Simulation summary

Formula  Space group  System  Functional  Remark  Result
rutile SnO2  P42/mnm  Sc on Sn's site, charge -1, no free-carrier scattering, 1e20 defects/cm³, averaged over directions  r2SCAN + T-matrix and Boltzmann transport  this method missed its lab check on dopants that give free carriers; the defect's scattering is probably a little low  lattice thermal conductivity at 300 K (with only the defect's force-constant change) 43.4 W/(m K)
4H-SiC  -  Ag at the Si position (Ag(Si)), polytype 4H, site Si(h), charge state 0, 3 unpaired e⁻, avg. over directions  r2SCAN + T-matrix and Boltzmann transport  this method missed its lab check; leaves out scattering by the defect's spin or reorientation  lattice thermal conductivity at 300 K (1e17 defects/cm³) 424 W/(m K); lattice thermal conductivity at 300 K (1e18 defects/cm³) 396 W/(m K); lattice thermal conductivity at 300 K (1e19 defects/cm³) 313 W/(m K); lattice thermal conductivity at 300 K (1e20 defects/cm³) 159 W/(m K)
c-BP  -  As at the P position (As(P)), neutral defects at 1e20 cm⁻³  PBEsol (partly with r2SCAN force constants) + T-matrix and Boltzmann transport  the same calculation in r2SCAN missed its lab check  lattice thermal conductivity at 300 K (with only the defect's mass change) 208 W/(m K); lattice thermal conductivity at 300 K (with only the defect's force-constant change) 478 W/(m K)
zinc-blende InP  -  Er on In's site, neutral, 1e20 defects/cm³  PBEsol (partly with r2SCAN force constants) + T-matrix and Boltzmann transport  the same calculation in r2SCAN missed its lab check  lattice thermal conductivity at 300 K (free paths limited by boundaries to 20 nm) 3.60 W/(m K); lattice thermal conductivity at 300 K (free paths limited by boundaries to 100 nm) 7.38 W/(m K); lattice thermal conductivity at 300 K (free paths limited by boundaries to 1000 nm) 13.0 W/(m K)
GaP  -  C at the P position (C(P)), charge state -1, free-carrier scattering neglected, defect concentration 1 × 10²⁰ cm⁻³  PBEsol (partly with r2SCAN force constants) + T-matrix and Boltzmann transport  the same calculation in r2SCAN missed its lab check on dopants that give free carriers; the defect's scattering is probably a little low  lattice thermal conductivity at 300 K (free paths limited by boundaries to 20 nm) 6.93 W/(m K); lattice thermal conductivity at 300 K (free paths limited by boundaries to 100 nm) 16.8 W/(m K); lattice thermal conductivity at 300 K (free paths limited by boundaries to 1000 nm) 40.4 W/(m K)
ZnInGaO4  R3m, #160  Be at the Ga position (Be(Ga)), ordered cell, q = -1, no phonon-electron scattering, n_def = 1e20 cm⁻³, isotropic average  PBEsol (partly with r2SCAN force constants) + T-matrix and Boltzmann transport  the same calculation in r2SCAN missed its lab check on dopants that give free carriers; the real, disordered material conducts heat much less well  lattice thermal conductivity at 300 K (with only the defect's mass change) 22.5 W/(m K)
wurtzite AlN  P63mc  Sb on Al's site, charge -2, no free-carrier scattering, averaged over directions  PBEsol (partly with r2SCAN force constants) + T-matrix and Boltzmann transport  the same calculation in r2SCAN missed its lab check on dopants that give free carriers; the defect's scattering is probably a little low; from a small supercell, whose images affect the defect strongly  lattice thermal conductivity at 300 K (1e17 defects/cm³) 310 W/(m K); lattice thermal conductivity at 300 K (1e18 defects/cm³) 288 W/(m K); lattice thermal conductivity at 300 K (1e19 defects/cm³) 196 W/(m K); lattice thermal conductivity at 300 K (1e20 defects/cm³) 72.7 W/(m K)
zinc-blende GeSi  F-43m  Zn on Si's site, ordered model, charge -2, no free-carrier scattering  PBEsol (partly with r2SCAN force constants) + T-matrix and Boltzmann transport  the same calculation in r2SCAN missed its lab check on dopants that give free carriers; the real, disordered material conducts heat much less well  lattice thermal conductivity at 300 K (1e17 defects/cm³) 108 W/(m K); lattice thermal conductivity at 300 K (1e18 defects/cm³) 106 W/(m K); lattice thermal conductivity at 300 K (1e19 defects/cm³) 88.7 W/(m K); lattice thermal conductivity at 300 K (1e20 defects/cm³) 52.3 W/(m K); lattice thermal conductivity at 300 K (1e21 defects/cm³) 22.7 W/(m K)
wurtzite BeO  -  Ge at the Be position (Ge(Be)), uncharged defects at 1E20/cm3, mean over crystal directions  r2SCAN + T-matrix and Boltzmann transport  this method missed its lab check  lattice thermal conductivity at 300 K (with only the defect's mass change) 190 W/(m K); lattice thermal conductivity at 300 K (with only the defect's force-constant change) 134 W/(m K)
MgO  -  Hf at the Mg position (Hf(Mg)), charge state +2, free-carrier scattering neglected  r2SCAN + T-matrix and Boltzmann transport  this method missed its lab check on dopants that give free carriers; the defect's scattering is probably a little low  lattice thermal conductivity at 300 K (1e17 defects/cm³) 53.7 W/(m K); lattice thermal conductivity at 300 K (1e18 defects/cm³) 53.4 W/(m K); lattice thermal conductivity at 300 K (1e19 defects/cm³) 50.2 W/(m K); lattice thermal conductivity at 300 K (1e20 defects/cm³) 35.7 W/(m K); lattice thermal conductivity at 300 K (1e21 defects/cm³) 13.3 W/(m K)
BN  F-43m, #216  vacant N lattice site, charge state +3, free-carrier scattering neglected  r2SCAN + T-matrix and Boltzmann transport  this method missed its lab check on dopants that give free carriers; the defect's scattering is probably a little low; a lower structure may have been missed; this charge state may not be the stable one  lattice thermal conductivity at 300 K (1e17 defects/cm³) 812 W/(m K); lattice thermal conductivity at 300 K (1e18 defects/cm³) 794 W/(m K); lattice thermal conductivity at 300 K (1e19 defects/cm³) 663 W/(m K); lattice thermal conductivity at 300 K (1e20 defects/cm³) 333 W/(m K); lattice thermal conductivity at 300 K (1e21 defects/cm³) 116 W/(m K)
Ge  -  Si interstitial defect (Si(i)), charge state +2, free-carrier scattering neglected, defect concentration 1 × 10²⁰ cm⁻³  HSE06 (partly with r2SCAN force constants) + T-matrix and Boltzmann transport  the same calculation in r2SCAN missed its lab check on dopants that give free carriers; from a small supercell, whose images affect the defect strongly  lattice thermal conductivity at 300 K (with only the defect's force-constant change, as if it had no mass) 48.3 W/(m K)